Simulation summary

r2SCAN+rVV10 run on C8H17NO2 in P2_1 finished: energy separation ΔE to the next valence band = 0.00 eV
r2SCAN+rVV10 run on LaKRb2Cl6 in P2_1/c finished: energy separation ΔE to the next valence band = 0.00 eV
r2SCAN run on Nb3BaO7N in Cm finished: energy separation ΔE to the next valence band = 0.20 eV
r2SCAN+rVV10 run on C10H12N4O5S2Zn in C2/c finished: energy separation ΔE to the next valence band = 0.00 eV
r2SCAN+rVV10 run on C12H14Br2N2PdS in P-1 finished: energy separation ΔE to the next valence band = 0.01 eV
r2SCAN run on Ag5VS4Cl2 in Amm2 finished: energy separation ΔE to the next valence band = 0.07 eV
r2SCAN run on K2TeOF4 in Cmcm finished: energy separation ΔE to the next valence band = 0.00 eV
r2SCAN+rVV10 run on Cs5Br4Cl in I4/mmm finished: energy separation ΔE to the next valence band = 0.00 eV
r2SCAN+rVV10 run on HfAc2Tl2S6 in C2/m finished: energy separation ΔE to the next valence band = 0.78 eV
r2SCAN+rVV10 run on Cs4PCl in R-3m finished: energy separation ΔE to the next valence band = 0.11 eV
r2SCAN run on wurtzite LiCl finished: energy separation ΔE to the next valence band = 0.00 eV
r2SCAN run on TiP2O7 in P2_1/c finished: energy separation ΔE to the next valence band = 0.00 eV